Task: estimate the mBEEF result for TiZnGa (space group P63/mmc) (remark: doubtful: it includes the strain energy of another functional's geometry).
Answer: formation energy -0.41 eV/atom